Relaxed structures from a DFT study of these cases:
- (ethylcyclopentadienyl)(pyrrolyl)ruthenium adsorbed on amorphous Si3N4 with 4.3 NH2 and 4.3 NH per nm²
- the reaction N-H* + Ru(EtCp)(NC4H4) → N-Ru(EtCp)* + pyrrole (Ru(EtCp)(NC4H4) = (ethylcyclopentadienyl)(pyrrolyl)ruthenium) on amorphous Si3N4 with 4.3 NH2 and 4.3 NH per nm²
- the reaction N-H* + Ru(EtCp)(NC4H4) → N-Ru(NC4H4)* + EtCpH (Ru(EtCp)(NC4H4) = (ethylcyclopentadienyl)(pyrrolyl)ruthenium) on amorphous Si3N4 with 4.3 NH2 and 4.3 NH per nm²

They can include metastable forms and reference structures, such as a clean host or a free molecule. Learned potentials proposed many of the starting structures, and made any amorphous part.

A slab (C7H36N46RuSi31), relaxed in r2SCAN+rVV10 with the first 39 atoms held:
121
Lattice="10.7284 0 0 0.5929 10.8538 0 0 0 32.5" pbc="T T F"
H 2.188 4.547 6
H 5.754 2.33 6.18
H 10.494 4.26 6.169
H 3.997 7.335 6.398
H 6.981 8.052 6.418
H 3.483 2.948 6.589
H 6.258 10.457 6.727
H 5.228 4.858 6.786
Si 1.007 4.578 6.898
H 1.956 8.568 7.009
H 10.335 1.802 7.178
N 3.734 6.919 7.282
Si 5.192 1.868 7.478
N 3.711 2.662 7.536
N 8.811 6.255 7.483
H 2.967 10.382 7.474
N 5.474 0.144 7.553
H 8.732 0.884 7.606
H 11.187 8.916 7.608
N 0.959 6.191 7.706
Si 7.428 7.49 7.714
N 8.138 0.096 7.828
Si 4.791 5.75 7.882
Si 2.231 7.385 7.867
N 10.335 8.554 8.019
N 1.193 3.546 8.276
Si 10.277 6.88 8.401
N 3.258 10.443 8.433
Si 10.619 2.415 8.501
N 6.178 6.616 8.522
Si 6.696 0.455 8.708
N 6.376 2.136 8.84
Si 2.89 3.427 8.774
Si 9.291 9.658 8.783
Si 8.696 4.95 8.914
N 7.897 8.588 8.904
N 9.094 3.269 8.985
N 3.942 4.813 9.137
N 2.371 7.853 9.543
Si 2.248 0.79 9.619
N 0.52 1.119 9.562
Si 3.49 9.26 9.63
Si 7.499 3.033 9.832
N 9.804 5.963 9.779
N 7.27 4.74 9.877
N 3.064 2.259 9.997
N 4.984 8.627 10.009
Si 6.644 8.917 10.041
Si 6.439 6.204 10.21
N 9.642 10.45 10.353
N 7.101 10.531 10.353
Si 3.925 5.109 10.825
N 3.415 10.555 10.813
Si 10.518 0.25 10.92
Si 1.947 7.074 11.109
N 7.096 7.586 11.068
N 5.031 6.292 11.248
N 2.298 5.353 11.291
N 7.798 2.481 11.45
Si 10.017 5.738 11.435
Si 8.407 10.325 11.545
Si 3.648 2.456 11.62
N 4.631 3.799 11.597
Si 4.696 7.945 11.623
N 0.948 9.676 11.668
N 10.518 4.113 11.789
N 11.081 7.056 11.771
N 3.035 7.988 12.142
N 4.74 1.28 12.236
N 10.495 1.361 12.269
Si 9.444 2.767 12.27
Si 4.383 10.711 12.263
Si 1.43 4.243 12.373
Si 6.454 1.799 12.528
H 5.106 4.013 12.47
N 8.682 5.962 12.472
Si 10.638 8.561 12.502
N 2.22 2.708 12.581
Si 7.88 7.449 12.562
N 8.931 8.862 12.566
N 5.267 9.276 12.588
N 7.381 0.421 12.885
Si 2.16 9.357 12.856
H 8.583 5.301 13.233
Si 1.283 1.39 13.261
N 2.955 10.825 13.328
H 5.777 9.148 13.456
N 6.221 2.909 13.812
H 7.955 10.785 13.785
N 9.085 3.196 13.922
N 0.923 8.755 13.91
N 1.287 4.84 14.006
H 0.911 5.779 14.08
N 7.11 7.628 14.058
H 7.033 3.378 14.194
H 9.852 3.734 14.315
H 8.914 2.403 14.531
H 5.488 2.732 14.48
H 2.141 4.793 14.549
H 6.443 6.988 14.468
H 1.052 8.054 14.622
N 0.86 1.63 14.91
Ru 8.294 8.921 14.949
H 0.674 2.576 15.212
H 9.668 0.178 15.545
H 1.513 1.19 15.543
H 7.036 0.71 15.914
H 8.87 5.976 15.861
C 9.53 10.39 16.02
C 8.139 10.649 16.188
H 10.73 8.573 16.465
C 9.773 9.068 16.483
C 7.527 9.497 16.811
C 9.162 6.049 16.911
H 10.236 6.244 16.946
C 8.542 8.504 16.991
H 6.488 9.401 17.095
H 8.987 5.083 17.389
H 7.306 6.901 17.604
C 8.37 7.152 17.608
H 8.669 7.206 18.663
